Simulation summary

We ran DFT (PBEsol) on Ca6SnSe2S6 in Fm-3m, cubic and found that its lowest ω_opt(Γ) (< 0 if imaginary) is 86.60 1/cm and its optical anisotropy Δn (ne − no) is 0.000.
When ordered In0.25Ga0.25Al0.5Sb in I-4, tetragonal is calculated with DFT (PBEsol), the lowest ω_opt(Γ) (< 0 if imaginary) is 49.34 1/cm.